Simulation summary

Sn at the coincidence interface of Cu(111) with two sheets of 2H-MoS2, energetically preferred site, 1.04 nm² of interface per solute atom, 19:12 surface cells matched at 6.6°, mismatch strain of -0.2% and -0.2% taken up by MoS2 by r²SCAN+rVV10 (remark: an idealized interface, with no sites tried inside the MoS2) → nearest S neighbour distance from the Sn solute 2.60 Å, nearest Cu neighbour distance from the Sn solute 2.61 Å, Bader charge on the Sn solute atom 0.41 e, atomic magnetic moment of the Sn solute, Hirshfeld partitioning 0.00 μ_B, volume of the Voronoi polyhedron around the Sn solute 14.1 Å3